DFT results

When the substitution of C2H2N3⁻ for H2O in aqueous [Ga(H2O)6]³⁺ to form [Ga(C2H3N3)(OH)(H2O)4]²⁺ (ligand, in any protonation state: 1,2,3-triazole) is calculated with ωB97M-V/SMD//B3LYP-D4 with 12 explicit outer waters plus a DLPNO-CCSD(T) correction found without them (remark: the same calculation in ωB97M-V/SMD missed its lab check; the method's mean absolute error on like measurements is 2.3 log units), the log10 of the binding constant at 25 °C is 7.9.